DFT results

Compound	Symmetry	Case	Functional	Remark	Result
titanium tungsten chromium nitride (TiW2CrN2)	P4mm, tetragonal	-	MACE-MPA-0 (machine-learned potential)	-	G_H 107.7 GPa; Hill-averaged Young's modulus 286.6 GPa; stiffness matrix element C11 427.4 GPa; stiffness matrix element C12 266.2 GPa; stiffness matrix element C13 181.0 GPa; stiffness matrix element C33 429.4 GPa
magnesium zirconium nitride (MgZr2N)	R3m, rhombohedral	(11-20) face, 9.8 Å slab	DFT-HSE06	-	density of states N(E) averaged over approximately E_F ± 0.2 eV 0.567 states/eV per atom
vanadium tin sulfide (V2Sn3S10)	C2/m, monoclinic	nanosheet, 1L	rVV10	-	ionization potential 6.28 eV
intermetallic HfZr5In6	Immm, orthorhombic	Ta-on-Zr substitution (site 3 of 3), 1-in-15 replacement	DFT-PBEsol	-	density of states N(E) averaged over approximately E_F ± 0.4 eV 0.653 states/eV per atom
ordered Cd0.375Zn0.625S0.625Se0.375	Cm, monoclinic	Br-on-Se substitution (next to 2 Cd and 2 Zn), 1-in-6 replacement	DFT (LDA)	doubtful: it includes the strain energy of another functional's geometry	substitutional energy 0.93 eV
intermetallic Mg3ZnAl (0 0 1)	C2/m, monoclinic	8.3 Å slab	rev-vdW-DF2	-	density of states N(E) averaged over approximately E_F ± 0.2 eV 0.409 states/eV per atom
intermetallic IrRhNi2	P4mm, tetragonal	Mn-on-Ni substitution (next to 4 Ir and 8 Ni), 1-in-16 replacement	DFT-PBEsol	-	substitutional energy -0.45 eV
intermetallic V5Cr3 (1 1 0)	P4/mmm, tetragonal	6.1 Å slab	HSE12s	-	calculated energy gap 0.00 eV
intermetallic Sr4Cu2Al3 (0 1 0)	C2/m, monoclinic	6.0 Å slab	DFT (LDA)	-	workfunction 1.91 eV
intermetallic Ca4Ni	R-3m, rhombohedral	-	DFT-PBEsol	-	density of states N(E) averaged over approximately E_F ± 0.4 eV 0.708 states/eV per atom
lanthanum gold oxide (La3AuO6)	P2/m, monoclinic	-	DFT-PBEsol	-	volume per atom 15.1 Å3/atom
RaLi2GeSe4 (1 0 0)	I-42m, tetragonal	10.5 Å slab	MS0	-	calculated min. direct gap 2.229 eV
molybdenum monoarsenide	P-6m2, hexagonal	-	MS0	-	volume per atom 15.8 Å3/atom
intermetallic IrRh3	-	(111)-oriented film, approximately 11 Å thick, with Sb on the outermost Ir sites	DFT-PBEsol	-	workfunction 4.79 eV
intermetallic MgHfBi (1 0 0)	P4/nmm, tetragonal	6.5 Å slab	r2SCAN+SOC	-	surface formation energy 1.11 J/m2
intermetallic Hf2Sn (1 0 0)	I4/mcm, tetragonal	13.6 Å slab	HLE17	doubtful	density of states N(E) averaged over approximately E_F ± 0.2 eV 0.693 states/eV per atom
calcium indium fluoride (CaInF6)	Fm-3m, cubic	(0 0 1) face, 12.9 Å slab	PET-MAD-S 1.6 (machine-learned potential)	-	surface formation energy 0.36 J/m2
Hf2RhZn	P4/mmm	(110) surface, 7.0 Å film	DFT-r2SCAN	-	density of states N(E) averaged over approximately E_F ± 0.2 eV 0.674 states/eV per atom
hafnium tungsten titanium oxide (HfWTi2O8)	-	(100)-oriented film, ~10 Å slab cut parallel to the {100} planes of the tetragonal parent structure	DFT-PBEsol	-	magnetization M 0.13 μB/atom
rubidium potassium zirconium chloride (RbKZrCl6)	I-4, tetragonal	-	DFT-HSE06	doubtful	directional harmonic mean hole mass ⟨1/m_h*⟩⁻¹ 2.572 m₀
YZr5Zn6	Immm	neutral Zn vacancy (next to 1 Y, 6 Zn and 7 Zr), 24-atom cell	DFT-r2SCAN	-	density of states N(E) averaged over approximately E_F ± 0.4 eV 0.749 states/eV per atom
magnesium iodide	R-3m, rhombohedral	-	MS1	-	effective mass of electrons 0.58 m₀
ordered CsNa0.5Li0.5Te	P-4m2, tetragonal	Br-on-Te substitution, 1-in-8 replacement	SOGGA	-	substitutional energy 0.27 eV
germanium monosulfide	-	Al-on-Ge substitution in a sheet, 1-in-16 replacement	DFT-r2SCAN	-	lattice parameter a 3.466 Å; thickness between the outermost atoms 2.387 Å; average nearest-neighbor distance at the 3-coordinate dopant site 2.275 Å; relative variation of the area per atom 0.537 %
scandium aluminum germanide (ScAlGe)	P4/nmm, tetragonal	Ta-on-Sc substitution, 1-in-8 replacement	DFT-PBEsol	-	density of states N(E) averaged over approximately E_F ± 0.4 eV 0.449 states/eV per atom
TiMoAl4	I-4m2	neutral Al vacancy (next to 8 Al and 4 Ti), 48-atom cell, from the pure elements	DFT (LDA)	doubtful: it includes the strain energy of another functional's geometry	ΔE_f 1.87 eV
In6As5Sb	P-1, triclinic	Se-on-As substitution (site 2 of 3), 1-in-10 replacement	DFT-PBEsol	-	density of states N(E) averaged over approximately E_F ± 0.4 eV 0.437 states/eV per atom
MgSc2Pd3	P4/mmm	(110) surface, 9.3 Å film	optB88-vdW	-	density of states N(E) averaged over approximately E_F ± 0.2 eV 0.543 states/eV per atom
Fe2Al	P-3m1	(0001) surface, 5.1 Å film	DFT-PBEsol	-	surface formation energy 2.83 J/m2
intermetallic RuNi2Ga3 (1 1 0)	P4/mmm, tetragonal	8.5 Å slab	DFT-r2SCAN	-	density of states N(E) averaged over approximately E_F ± 0.2 eV 0.412 states/eV per atom
ZrHf2SiC4	P3m1, trigonal	B-on-Si substitution, 1-in-4 replacement	optB86b-vdW	-	total spin moment m_s of the cell 0.998 μB; maximum atom-resolved spin moment 0.215 μB
AlAg2BO4 (1 0 0)	I-4, tetragonal	7.2 Å slab	DFT-PBEsol	-	conduction band minimum below the vacuum level 4.50 eV